Computed values

Compound & Symmetry & Functional & Mean atomic volume [Å³/atom] \\
\hline
ilmenite-type ZnTiO3 & R-3 & MACE-MPA-0 (machine-learned potential) & 10.7 \\
HgAlPSe & R3m & PET-OMat-S (machine-learned potential) & 24.8 \\